Within DFT (PBE), F6 In1 Li1 Tl2 (Fm-3m) (remark: doubtful) is found to have a total (electronic + ionic) dielectric constant of 31.

Within SevenNet-0 (machine-learned potential), Hf3CoNiSi3 (Amm2) (-1.6% biaxial strain in the (001) plane) is found to have a strain energy of 4.094 meV/atom and an average in-plane stress (σxx + σyy)/2 (tensile > 0) of -2.715 GPa.

Al1 As1 Ga2 Sb2 (P3m1) was studied in DFT (LDA) (remark: without LO-TO splitting), where its ω_max(Γ) equals 361 cm-1.

Ba2LaCu3O7 (Pmmm) (-1% biaxial strain in the (001) plane) was studied in PET-MAD-S 1.6 (machine-learned potential), where its strain energy equals 2.341 meV/atom and its average in-plane stress (σxx + σyy)/2 (tensile > 0) equals -2.844 GPa.

Within DFT (PBEsol), Al6 Mn1 (Cmcm) ((001) biaxial strain, ε = +2.25%) is found to have an electronic density of states near the Fermi level (within about 0.4 eV) of 0.355 states/eV per atom.

Al2 P1 Sb1 (R3m) (at a pressure of 2 GPa) was studied in PET-OMat-S (machine-learned potential), where its average volume per atom equals 24 Å³ per atom.

Within DFT (PBEsol), SrGa2 (P6/mmm) is found to have a θD from elastic constants of 293.7 K.

C1 Hf1 Ti1 (R3m) was studied in DFT (LDA) (remark: doubtful: it includes the strain energy of another functional's geometry), where its ΔHf equals -0.7 eV atom⁻¹.

Ag3 Pd3 Sb2 (I-4m2) was studied in MACE-MPA-0 (machine-learned potential) (remark: without LO-TO splitting), where its ω_max(Γ) equals 149 cm-1.

alpha-AgF2 (uniaxially strained by -2% along [100]) was studied in DFT (LDA), where its electronic density of states near the Fermi level (within about 0.4 eV) equals 0.592 states/eV per atom.

Within PET-OMat-S (machine-learned potential), Na6LiAgS4 (C2/m) (+1% biaxial strain in the (010) plane) is found to have an average volume per atom of 24 Å³ per atom.

Ge4 Ni3 Pt1 (Cmmm) (at a pressure of 4 GPa) was studied in DFT (PBEsol), where its average volume per atom equals 13 Å³ per atom.